Simulation summary

[HISS] IrCo7Ni2 (C2/m), (100) surface, 18.7 Å film (remark: doubtful): workfunction = 4.54 eV
[DFT-PBEsol] ZnRhHf₄ (#123), Ti_Hf (13-fold site), sublattice concentration 1/16: substitution energy = 0.20 eV
[DFT-PBEsol] Ga₄Ru₅Mn (#123): E_f = -0.25 eV per atom
[HSE12] Pd₁₃Pt₃ (#38), neutral V_Pd (site 4 of 7), 32 atoms per supercell: density of states within about 0.4 eV of the Fermi energy = 1.028 states/eV per atom
[MS-PBEl] Pt5Pd4 (Immm): density of states within about 0.2 eV of the Fermi energy = 1.876 states/eV per atom
[DFT-PBEsol] Ga₂Cu₃Y (#194), Si_Ga, sublattice concentration 1/12: substitution energy = -0.38 eV
[DFT-PBEsol] AgRuO₄ (#2): density of states within about 0.4 eV of the Fermi energy = 0.519 states/eV per atom
[DFT-HSE06] Cu₄PtNb (#216), neutral V_Cu, 24-site supercell, all Δμ = 0 relative to the elemental phases (remark: doubtful: it includes the strain energy of another functional's geometry): ΔEf = 0.49 eV